DFT results

## onefold-coordinated O atom bonded to a single Hf near the interface of amorphous HfO2 on monolayer WSe2, z = 1.3 Å into amorphous HfO2, with z = 0 at interface 1
r2SCAN+rVV10 results
remark: one site in one model; one charge is only metastable; includes a wider rearrangement of the stack; the same calculation in HSE06 missed its lab check
trap level E_t(+1/-1) measured from E_V of the WSe2 monolayer: -0.13 eV